DFT results

r²SCAN+rVV10 run on Sr2Fe2OS2Cl2 in I4/mmm, tetragonal finished: density of states N(E) averaged over approximately E_F ± 0.2 eV = 0.327 states/eV per atom, spin polarization near the Fermi level = -99.63 %, maximum atom-resolved spin moment = 3.574 μ_B
GW (G₀W₀@PBEsol) run on CrRu3 in Pm-3m finished: density of states N(E) averaged over approximately E_F ± 0.2 eV = 0.914 states/eV per atom, average v_F = 4.370 10⁵ m/s
PBEsol run on LaBi2O4Br in P4/mmm, tetragonal, +1.6% uniaxial strain along [100], other dimensions held finished: static relative permittivity = 38.6
SevenNet-0 (machine-learned potential) run on Ta2Nb4C3 in P3m1 finished: lowest optical phonon frequency at Γ (imaginary shown as negative) = 41.65 cm⁻¹